First-principles data

DD-r2SCAN predicts that the Si-W pair (SiHf–WHf) in monoclinic hafnium oxide (P2₁/c) (total spin moment of 1 μB in the -1 charge state and 2 μB in the -2 charge state, with a metastable structure in the -1 charge state) (remark: may be a broken-symmetry spin state; a lower electronic state was found; the host also self-traps holes; such values missed their lab check) has a PL band width W(0 K) for hole capture by the -2 state of 0.49 eV.
hybrid DFT (HSE06) predicts that N on the O site (NO) in HfZrO₄ (HZO) (Pc) (O site, CN = 2 Hf + 1 Zr, ⟨d⟩ = 2.11 Å, M = 1 μB (q = 0) and 0 μB (q = -1), metastable geometry for q = -1) (remark: one charge is never the lowest (negative U); such values missed their lab check) has a 0 K emission peak width (FWHM) for capture of a CBM electron by the 0 charge state of 0.54 eV.
HISS gives Fe on the Si site (FeSi) in 4H-silicon carbide (h configuration on the Si sublattice, M(q = 0) = 4 μ_B, M(q = -1) = 5 μ_B) (remark: such values missed their lab check) a 0 K emission peak width (FWHM) for capture of a CBM electron by the 0 charge state of 0.39 eV and a PL band width W(0 K) for hole capture by the -1 state of 0.37 eV.
hybrid DFT (HSE06) gives Tc on the In site (TcIn) in bixbyite indium oxide (Ia3̄) (In site in a shell of 6 O, mean radius 2.18 Å, charge states +2 and +1 with net moments of 2 μB and 3 μB respectively, the +2 state being metastable) (remark: such values missed their lab check) a 0 K emission peak width (FWHM) for capture of a CBM electron by the +2 charge state of 0.52 eV.
DD-r2SCAN gives Pd on the Zr site (PdZr) in m-zirconia (total spin moment of 1 μB in the -1 charge state and 0 μB in the -2 charge state, with a metastable structure in the -2 charge state) (remark: a lower electronic state was found; the host also self-traps holes; such values missed their lab check) a PL band width W(0 K) for hole capture by the -2 state of 0.53 eV.
DD-r2SCAN predicts that the Al-Ni pair (Al(Si)–Niᵢ) in Si (silicon) (total magnetic moment 1 μB for q = 0 and 0 μB for q = -1) (remark: such values missed their lab check) has a 0 K emission peak width (FWHM) for capture of a CBM electron by the 0 charge state of 0.07 eV and a PL band width W(0 K) for hole capture by the -1 state of 0.08 eV.
DFT (r2SCAN) predicts that Co on the Al site (CoAl) in AlN (aluminum nitride) (total magnetic moment 5 μB for q = +1 and 4 μB for q = 0) (remark: such values missed their lab check) has a 0 K emission peak width (FWHM) for capture of a CBM electron by the +1 charge state of 0.52 eV.
DD-r2SCAN gives the Hf-vacancy pair (HfGa–VGa) in beta-gallium oxide (on Ga bonded to 4 O at 1.84 Å on average and Ga bonded to 4 O at 1.84 Å on average, magnetization 1 μB per cell at charge -1 and 0 μB per cell at charge -2, not the lowest-energy form at charge -1) (remark: it has rearranged away from the named sites; one charge is never the lowest (negative U); the host also self-traps holes; such values missed their lab check) a PL band width W(0 K) for hole capture by the -2 state of 0.56 eV.
DFT (r2SCAN) gives Mo on the Al site (MoAl) in sapphire (alumina) (total magnetic moment 3 μB for q = 0 and 2 μB for q = -1) (remark: such values missed their lab check) a PL band width W(0 K) for hole capture by the -1 state of 0.73 eV.
HISS predicts that the C-Ti pair (CSi–TiSi) in β-silicon nitride (P6₃/m) (total spin moment of 1 μB in the +1 charge state and 0 μB in the 0 charge state, with a metastable structure in the +1 charge state) (remark: such values missed their lab check) has a 0 K emission peak width (FWHM) for capture of a CBM electron by the +1 charge state of 0.65 eV.